DFT results

Formula & Space group & System & Method & Remark & Result & measured \\
\hline
PtTe & R-3m & Br substituting for Te, under +1% of biaxial strain in the (0001) plane, 1 in 14 & DFT (PBEsol) & - & density of states within about 0.4 eV of the Fermi level 0.448 states/eV per atom & - \\
alpha-tin(II) oxide & - & +1.2% biaxial strain in the (001) plane & r²SCAN+rVV10 & - & density of states within about 0.4 eV of the Fermi level 0.020 states/eV per atom & - \\
CdZnO2 & R-3m & - & PBE+D4 & doubtful: the average over energy may be far from the value at the Fermi level itself, and can even change the other way & density of states within about 0.4 eV of the Fermi level 0.022 states/eV per atom & - \\
In2V2O3S3 & C2 & - & r2SCAN meta-GGA & - & density of states within about 0.4 eV of the Fermi level 0.255 states/eV per atom; spin polarisation near the Fermi level 96.16 %; largest spin moment on one atom 1.457 μB & - \\
Ge3C & P3m1 & silicon-for-germanium substitution (Si_Ge) (site 6 of 6), 1/24 substitution & DFT-LDA & doubtful & density of states within about 0.4 eV of the Fermi level 0.175 states/eV per atom & - \\
Au5CuSn6 & P-3m1 & - & optB88-vdW & - & density of states within about 0.4 eV of the Fermi level 0.352 states/eV per atom & - \\
aluminium diboride (AlB2) & P6/mmm & - & revPBE & doubtful & density of states within about 0.4 eV of the Fermi level 0.107 states/eV per atom & - \\
palladium (Pd) & - & copper at a substitutional site (Cu_Pd), with 3.7% copper & r2SCAN meta-GGA & doubtful & density of states within about 0.4 eV of the Fermi level 1.457 states/eV per atom & - \\
Nb2Si3C5 & Imm2 & - & vdW-DF-cx & - & density of states within about 0.4 eV of the Fermi level 0.489 states/eV per atom & - \\
Si4C3Ge & Amm2 & neutral native carbon interstitial (C_i), supercell size: 48 atoms & DFT (PBEsol) & - & density of states within about 0.4 eV of the Fermi level 0.065 states/eV per atom & - \\
HfTaNbC3 & Imm2 & nitrogen-for-carbon substitution (N_C) (site 2 of 3), with 16.7% nitrogen & optB88-vdW & - & density of states within about 0.4 eV of the Fermi level 0.272 states/eV per atom & - \\
GeSi2C2Sn & P3m1 & boron-for-carbon substitution (B_C) (next to 3 Si and 1 Sn), 1/8 substitution & r2SCAN meta-GGA & - & density of states within about 0.4 eV of the Fermi level 0.072 states/eV per atom & - \\
NiAs-type titanium monoarsenide & P6_3/mmc & iron-for-titanium substitution (Fe_Ti), -0.8% biaxial strain in the (0001) plane, 1/18 doping & DFT (PBEsol) & - & density of states within about 0.4 eV of the Fermi level 0.770 states/eV per atom; spin polarisation near the Fermi level -3.08 %; net spin moment of the cell 2.453 μB; largest spin moment on one atom 2.074 μB & - \\
BaPtSb & P-6m2 & Cu substituting for Pt, 1 in 8 & WC & doubtful & density of states within about 0.4 eV of the Fermi level 0.503 states/eV per atom & - \\
copper (Cu) & - & - & DFT-LDA & doubtful & density of states within about 0.4 eV of the Fermi level 0.288 states/eV per atom & - \\
ferrite (elemental iron) & - & - & DFT (PBE) & - & density of states within about 0.4 eV of the Fermi level 0.934 states/eV per atom; spin polarisation near the Fermi level 30.84 %; shear modulus (Hill average) 82.62 GPa; elastic constant C11 275.0 GPa; largest spin moment on one atom 2.196 μB; Poisson's ratio (Hill average) 0.309 & shear modulus 80.26 GPa (alpha, bcc), C11 237 GPa (bcc, 250 K), ordered moment 2.18 μB (for Fe, spin moment, 3d plus 4s, neutron diffraction), Poisson's ratio 0.28 (α, 293 K) \\
SnWTe4 & P-6m2 & indium-for-tin substitution (In_Sn), 1/4 substitution & rev-vdW-DF2 & - & density of states within about 0.4 eV of the Fermi level 0.396 states/eV per atom & - \\
YSc3B8 & P6/mmm & N substituting for B (site 1 of 2), 1 in 16 & LAK & - & density of states within about 0.4 eV of the Fermi level 0.250 states/eV per atom & - \\
Ti2MoWH2 & Cm & - & r2SCAN meta-GGA & - & density of states within about 0.4 eV of the Fermi level 0.574 states/eV per atom & - \\
LaCo2Ge2 & I4/mmm & - & LDA+U & - & density of states within about 0.4 eV of the Fermi level 0.885 states/eV per atom & - \\
LiMg2Pt & Fm-3m & neutral platinum vacancy (V_Pt), supercell size: 32 atoms & r2SCAN meta-GGA & - & density of states within about 0.4 eV of the Fermi level 0.337 states/eV per atom & - \\
SnSi5C4Ge2 & P3m1 & neutral silicon-on-germanium antisite (Si_Ge) (3-fold site), supercell size: 48 atoms & r2SCAN meta-GGA & - & density of states within about 0.4 eV of the Fermi level 0.113 states/eV per atom & - \\
KSnO3 & P4mm & lead-for-tin substitution (Pb_Sn), with 25% lead & DFT (PBE) & doubtful & density of states within about 0.4 eV of the Fermi level 0.760 states/eV per atom & - \\
VW4Ge3Si7 & Cm & - & MS2 & doubtful: the average over energy may be far from the value at the Fermi level itself, and can even change the other way & density of states within about 0.4 eV of the Fermi level 0.235 states/eV per atom & - \\